Computed values

We ran optB86b-vdW on Cl1 Nb1 O2 [P21/m] and found that its average volume per atom is 16.0 Å³ per atom.
When Rb2BiInBr6 [I4/m] is calculated with r2SCAN+rVV10, the average volume per atom is 38.1 Å³ per atom.
When BaSiO3 [Pnma] is calculated with r2SCAN+rVV10, the average volume per atom is 14.5 Å³ per atom.
We ran r²SCAN on Ca1 Nb1 O3 [Imma] and found that its average volume per atom is 12.3 Å³ per atom.